Compound, Space group, Case, Theory, ΔEf [eV atom⁻¹]
La2Ni2SnSiN2, P4mm, "m/n superlattice, m = 1, n = 1", r2SCAN, -0.99